Simulation summary

Calculations on the N-F pair (N_{O}–F_{O}) in zircon (O4SiZr) (spin-1/2 center with charge -1, near-Cs symmetry) with HSE (remark: this charge is never the stable one) yield a net spin on all the F atoms of 0.04 electrons, a net spin on all the N atoms of 0.00 electrons, a net spin on all the O atoms of 0.18 electrons, a net spin on all the Si atoms of 0.02 electrons and a net spin on all the Zr atoms of 0.76 electrons.